First-principles data

| crystal | system | method | remark | log₁₀[k(25 °C)/s⁻¹] for reaction from the adsorbed complex | log₁₀[k(250 °C)/s⁻¹] for reaction from the adsorbed complex | log₁₀[k(600 °C)/s⁻¹] for reaction from the adsorbed complex |
|---|---|---|---|---|---|---|
| amorphous SiO2 with 1.4 free OH per nm² | etch step (*O)Si(OH)3 + H2O(g) + H2O(g) → *OH + H2O(g) + Si(OH)4(g) (H2O breaking the last Si-O back bond, with a second H2O as the proton's relay; once the site has reacted with 2 H2O), at the Si that starts bonded to O at 1.62, O at 1.62, O at 1.63 and O at 1.64 Å, whose 1.64 Å bond breaks, 1.45 nm² cell | transition-state theory on r2SCAN+rVV10 | this method missed its lab check on barriers; a higher saddle may lie on the way; one patch of a glass that a learned potential made; one site of one small amorphous model; the products lie above the transition state; the surface is metastable, as it has a lower form | -5.1 | 2.1 | 5.9 |